Calculated properties

According to r2SCAN + spin-orbit coupling, tetragonal CaF$_{4}$La$_{2}$S$_{2}$ in No. 139 has a valence spin splitting of 0.00 meV, a valence spin splitting coefficient α of 0.00 eV Å, a conduction spin splitting of 0.00 meV and a conduction spin splitting coefficient α of 0.00 eV Å.
At the r2SCAN + spin-orbit coupling level, monoclinic I$_{3}$Li$_{2}$O$_{9}$Rb in No. 14 shows a valence spin splitting of 0.00 meV, a valence spin splitting coefficient α of 0.00 eV Å, a conduction spin splitting of 0.00 meV and a conduction spin splitting coefficient α of 0.00 eV Å.
At the r2SCAN + spin-orbit coupling level, tetragonal AuK$_{5}$O$_{2}$Se in No. 123 shows a valence spin splitting of 0.00 meV, a valence spin splitting coefficient α of 0.00 eV Å, a conduction spin splitting of 0.00 meV and a conduction spin splitting coefficient α of 0.00 eV Å.
According to r2SCAN + spin-orbit coupling, monoclinic B$_{2}$CaO$_{13}$S$_{3}$ in No. 11 has a valence spin splitting of 0.00 meV, a valence spin splitting coefficient α of 0.00 eV Å, a conduction spin splitting of 0.00 meV and a conduction spin splitting coefficient α of 0.00 eV Å.
According to r2SCAN + spin-orbit coupling, rhombohedral Cl$_{6}$KScTl$_{2}$ in No. 148 has a valence spin splitting of 0.00 meV, a valence spin splitting coefficient α of 0.00 eV Å, a conduction split off energy of 0.10 eV, a conduction spin splitting of 0.00 meV and a conduction spin splitting coefficient α of 0.00 eV Å.
According to r2SCAN + spin-orbit coupling, rhombohedral lanthanum scandate in No. 167 has a valence spin splitting of 0.00 meV, a valence spin splitting coefficient α of 0.00 eV Å, a conduction spin splitting of 0.00 meV and a conduction spin splitting coefficient α of 0.00 eV Å.
According to r2SCAN + spin-orbit coupling, trigonal Fr$_{3}$LaO$_{8}$P$_{2}$ in No. 164 has a valence spin splitting of 0.00 meV, a valence spin splitting coefficient α of 0.00 eV Å, a conduction spin splitting of 0.00 meV and a conduction spin splitting coefficient α of 0.00 eV Å.
According to r2SCAN + spin-orbit coupling, NaAc(CO3)2 in Pmc21 has a valence spin splitting of 0.00 meV and a conduction spin splitting of 0.00 meV.
At the r2SCAN + spin-orbit coupling level, monoclinic C$_{10}$H$_{11}$Cl$_{2}$NO$_{2}$ in No. 7 shows a valence spin splitting of 0.00 meV and a conduction spin splitting of 0.00 meV.
According to r2SCAN + spin-orbit coupling, TlAsBr₃ in No. 12 has a valence spin splitting of 0.00 meV, a valence spin splitting coefficient α of 0.00 eV Å, a conduction spin splitting of 0.00 meV and a conduction spin splitting coefficient α of 0.00 eV Å.
At the r2SCAN + spin-orbit coupling level, monoclinic F$_{7}$ThTl$_{3}$ in No. 8 shows a valence spin splitting of 0.00 meV, a valence spin splitting coefficient α of 0.05 eV Å and a conduction spin splitting of 29 meV.
At the r2SCAN + spin-orbit coupling level, rock-salt gallium nitride in No. 225 shows a valence spin splitting of 0.00 meV, a valence spin splitting coefficient α of 0.00 eV Å, a conduction spin splitting of 0.00 meV and a conduction spin splitting coefficient α of 0.00 eV Å.
According to r2SCAN + spin-orbit coupling, rhombohedral calcium nitride chloride in No. 166 has a valence spin splitting of 0.00 meV, a valence spin splitting coefficient α of 0.00 eV Å, a conduction spin splitting of 0.00 meV and a conduction spin splitting coefficient α of 0.00 eV Å.
At the r2SCAN + spin-orbit coupling level, trigonal CaO$_{6}$PbTe in No. 149 shows a valence spin splitting of 15 meV and a conduction spin splitting of 0.00 meV.
At the r2SCAN + spin-orbit coupling level, CsK2RhO4 in I-42m shows a valence spin splitting of 0.00 meV and a conduction spin splitting of 16 meV.
At the r2SCAN + spin-orbit coupling level, trigonal InO$_{8}$RbW$_{2}$ in No. 164 shows a valence spin splitting of 0.00 meV, a valence spin splitting coefficient α of 0.00 eV Å, a conduction spin splitting of 0.00 meV and a conduction spin splitting coefficient α of 0.00 eV Å.
According to r2SCAN + spin-orbit coupling, tetragonal Ba$_{2}$F$_{2}$HgTe$_{2}$ in No. 115 has a valence spin splitting of 9 meV, a valence spin splitting coefficient α of 0.30 eV Å, a conduction spin splitting of 8 meV and a conduction spin splitting coefficient α of 0.29 eV Å.
At the r2SCAN + spin-orbit coupling level, tetragonal Ni$_{4}$Sb$_{4}$TiZr$_{2}$ in No. 121 shows a valence spin splitting of 4 meV, a valence spin splitting coefficient α of 0.17 eV Å and a conduction spin splitting of 0.00 meV.
According to r2SCAN + spin-orbit coupling, monoclinic C$_{13}$H$_{12}$N$_{4}$O$_{2}$ in No. 11 has a valence spin splitting of 0.00 meV, a valence spin splitting coefficient α of 0.00 eV Å, a conduction spin splitting of 0.00 meV and a conduction spin splitting coefficient α of 0.00 eV Å.
According to r2SCAN + spin-orbit coupling, cubic Mg$_{6}$O$_{8}$Si in No. 225 has a valence spin splitting of 0.00 meV, a valence spin splitting coefficient α of 0.00 eV Å, a conduction spin splitting of 0.00 meV and a conduction spin splitting coefficient α of 0.00 eV Å.
At the r2SCAN + spin-orbit coupling level, triclinic C$_{19}$H$_{20}$O$_{4}$ in No. 1 shows a valence spin splitting of 0.00 meV and a conduction spin splitting of 0.00 meV.
According to r2SCAN + spin-orbit coupling, triclinic CsKO$_{3}$Si in No. 2 has a valence spin splitting of 0.00 meV, a valence spin splitting coefficient α of 0.00 eV Å, a conduction spin splitting of 0.00 meV and a conduction spin splitting coefficient α of 0.00 eV Å.
According to r2SCAN + spin-orbit coupling, monoclinic C$_{8}$H$_{12}$CdN$_{8}$O$_{4}$ in No. 14 has a valence spin splitting of 0.00 meV, a valence spin splitting coefficient α of 0.00 eV Å, a conduction spin splitting of 0.00 meV and a conduction spin splitting coefficient α of 0.00 eV Å.
According to r2SCAN + spin-orbit coupling, orthorhombic Rb$_{4}$S$_{11}$Ta$_{2}$ in No. 29 has a valence spin splitting of 0.00 meV and a conduction spin splitting of 6 meV.
According to r2SCAN + spin-orbit coupling, KMgRhF6 in Imma has a valence spin splitting of 0.00 meV, a valence spin splitting coefficient α of 0.00 eV Å, a conduction spin splitting of 0.00 meV and a conduction spin splitting coefficient α of 0.00 eV Å.
At the r2SCAN + spin-orbit coupling level, C7H19CoN12 in P-1 shows a valence spin splitting of 0.00 meV, a valence spin splitting coefficient α of 0.00 eV Å, a conduction spin splitting of 0.00 meV and a conduction spin splitting coefficient α of 0.00 eV Å.
According to r2SCAN + spin-orbit coupling, rhombohedral barium hexafluorozirconate in No. 148 has a valence spin splitting of 0.00 meV, a valence spin splitting coefficient α of 0.00 eV Å, a conduction spin splitting of 0.00 meV and a conduction spin splitting coefficient α of 0.00 eV Å.
At the r2SCAN + spin-orbit coupling level, BaSO4 in Cmcm shows a valence spin splitting of 0.00 meV, a valence spin splitting coefficient α of 0.00 eV Å, a conduction spin splitting of 0.00 meV and a conduction spin splitting coefficient α of 0.00 eV Å.
At the r2SCAN + spin-orbit coupling level, rhombohedral AlBa$_{2}$O$_{6}$Te in No. 166 shows a valence spin splitting of 0.00 meV, a valence spin splitting coefficient α of 0.00 eV Å, a conduction spin splitting of 0.00 meV and a conduction spin splitting coefficient α of 0.00 eV Å.
At the r2SCAN + spin-orbit coupling level, monoclinic CoRhSb$_{2}$Zr$_{2}$ in No. 6 shows a valence spin splitting of 0.00 meV, a conduction spin splitting of 0.00 meV and a conduction spin splitting coefficient α of 0.06 eV Å.
According to r2SCAN + spin-orbit coupling, C14H15Br2NO in P-1 has a valence spin splitting of 0.00 meV, a valence spin splitting coefficient α of 0.00 eV Å, a conduction spin splitting of 0.00 meV and a conduction spin splitting coefficient α of 0.00 eV Å.
At the r2SCAN + spin-orbit coupling level, monoclinic ClH$_{2}$LuO$_{2}$ in No. 11 shows a valence spin splitting of 0.00 meV, a valence spin splitting coefficient α of 0.00 eV Å, a conduction spin splitting of 0.00 meV and a conduction spin splitting coefficient α of 0.00 eV Å.